Computed values

According to r2SCAN+rVV10 with HSE06 band edges, B2 HoHg(110)/rhombohedral CdCN2(01-12) (remark: this method failed a lab check: a barrier's change between two metals on one substrate; 4f levels left out) has an n-type barrier height of 1.31 eV and a p-type barrier height of 2.29 eV.